Calculated properties

[r2SCAN with a full core hole] low-density a-InGaZnO4 (ρ = 5.53 g/cm³), O atom (neighbours Ga at 1.80 Å (which has 4 O), Ga at 1.83 Å (4 O), In at 2.17 Å (6 O)), melt-quench model no. 7, without defects, 1 eV smearing, energy calibration from the experimental ZnO peak position (remark: not checked against measurements; a learned potential made the glass): absolute height of the 1st of 3 peaks in the oxygen K-edge absorption spectrum = 0.74 Mb, peak absorption cross section at the oxygen K edge (2nd peak out of 3) = 1.28 Mb, O K-edge NEXAFS cross section at the 3rd of 3 maxima = 0.35 Mb